Computed values

Crystal  Case  Theory  Remark  Initial-state contribution to the defect-induced Si 2p binding-energy shift of an atom 0.0 Å from the defect's center [eV]  Defect-induced initial-state Si 2p binding-energy shift for one atom 2.4 Å from the defect center (3rd highest value among 3 site types at that distance) [eV]  Initial-state Si 2p core-level shift (CLS) in binding energy due to the defect for a single atom at 2.4 Å from its centre (2nd highest in value of 3 inequivalent sites there) [eV]  Initial-state Si 2p core-level shift (CLS) in binding energy due to the defect for a single atom at 2.4 Å from its centre (highest in value of 3 inequivalent sites there) [eV]  Initial-state contribution to the defect-induced O 1s binding-energy shift of an atom 3.1 Å from the defect's center [eV]  Initial-state contribution to the defect-induced O 1s binding-energy shift of an atom 3.3 Å from the defect's center [eV]
atomistic model 2 of SiO2 on the (001) surface of silicon  Si dangling bond (backed by three Si, a model of the Pb1 centre) (charge -1; 0.9 Å into the Si from the interface; nearest its centre are Si at 0.0 Å, Si at 2.4 Å and Si at 2.4 Å) in a stack  PBEsol on HSE06 geometries  atoms' shifts narrowly missed their lab check; one small model of the interface  -1.10  -0.61  -0.50  -0.44  -0.39  -0.38